DFT results

At the r2SCAN level, N at an interstitial site (N_{i}) in TaW in Fd-3m shows an excess volume of the cell with one added N atom over the pristine cell of 7.6 Å3 and a Δμ_tot of the cell upon incorporation of a single N atom of 0.00 Bohr magnetons.